Calculated properties

[r2SCAN on r2SCAN+rVV10 geometries] GeS2 (amorphous), reaction Ge-S + H2 → Ge-H + H-S of one molecule with one Ge-S bond, at one 2.22 Å bond picked as typical, with the attacked Ge bonded to 4 S, and the leaving S to 2 Ge at an angle of 106° to the bond (remark: not checked against measurements; a learned potential made the glass): energy of the unreacted molecule adjacent to the bond vs. the isolated molecule and guest-free glass = 0.01 eV
[PBE0-D3(BJ) on r2SCAN+rVV10 geometries] amorphous Si4O5N2, reaction Si-N + HCl → Si-Cl + H-N of one molecule with one Si-N bond, at one 1.75 Å bond picked for a low transition state, with the attacked Si bonded to 2 O and 2 N, and the leaving N to 3 Si at angles of 115° and 129° to the bond (remark: not checked against measurements; a learned potential made the glass): energy of the unreacted molecule adjacent to the bond vs. the isolated molecule and guest-free glass = -0.46 eV
[rev-vdW-DF2 on r2SCAN+rVV10 geometries] amorphous SiOCN with 11% H (modelled as Si40O40N18C10H14), reaction Si-O + HCl → Si-Cl + H-O of one molecule with one Si-O bond, at one 1.62 Å bond picked as typical, with the attacked Si bonded to 3 O and 1 N, and the leaving O to 2 Si at an angle of 120° to the bond (remark: not checked against measurements; the glass is a bond-switching model): energy of the unreacted molecule adjacent to the bond vs. the isolated molecule and guest-free glass = -0.14 eV